Computed values

At the HSE06 level, USn3 (P4/mmm) (+3% biaxial strain in the (110) plane) shows a density of states within about 0.4 eV of the Fermi level of 0.448 states/eV per atom.
At the r2SCAN+rVV10 level, Co3 Ni4 Ru1 Si4 (Cm, #8) (remark: doubtful: the cells may be in different spin or electronic states, so their differences needn't come from the stated change) shows a density of states within about 0.4 eV of the Fermi level of 0.461 states/eV per atom.
At the PBEsol level, Cr1 Ga2 Mg1 Rh4 (P4/mmm, #123) shows a density of states within about 0.4 eV of the Fermi level of 0.499 states/eV per atom, a shear modulus (Hill average) of 95.95 GPa, a Young's modulus (Hill average) of 247.7 GPa, a largest spin moment on one atom of 2.401 μB, a Poisson's ratio (Hill average) of 0.290 and a longitudinal speed of sound in a polycrystal of 5.803 km/s.
At the TPSS level, Ti7C2N5 (C2/m) (at 8 GPa) shows a density of states within about 0.4 eV of the Fermi level of 0.363 states/eV per atom.